r²SCAN gives an H atom (of a hydroxyl; nearest O at 0.979 and 1.81 Å; its O has Zn at 1.95 Å (which has 4 O), In at 2.11 Å (6 O), In at 2.41 Å (6 O)) at interstitial H (charge +1; as a hydroxyl; nearest metals Zn at 2.3 Å, Zn at 2.5 Å, In at 2.5 Å, In at 2.6 Å and In at 2.8 Å) in amorphous InGaZnO₄ (a-InGaZnO₄) (remark: such values missed their lab check, which had only other elements; a learned potential made the glass) a ²H quadrupole coupling constant C_Q of 0.247 MHz and an electric-field-gradient (EFG) asymmetry η of 0.02.